Compound  System  Method  Result
OH-adsorbed α-cristobalite SiO2 (101) surface, 4.9 single silanol groups/nm²  adsorbed as the whole molecule, 0.61 per square nanometre  r²SCAN+rVV10  shortest H-bond donated by the adsorbate (O–H···O, H···acceptor distance) 1.75 Å; largest change in oxygen-hydrogen bond length on adsorption 0.020 Å
Sn(tBu)(NMe2)3 adsorbed on hydroxylated α-Al2O3(0001), with 15.3 bridging OH per nm²  adsorbed as the whole molecule, 0.73 per square nanometre  r²SCAN+rVV10  shortest H-bond distance r(H···N), surface O-H donor 2.08 Å; largest change in tin-nitrogen bond length on adsorption 0.025 Å; largest change in carbon-nitrogen bond length on adsorption 0.013 Å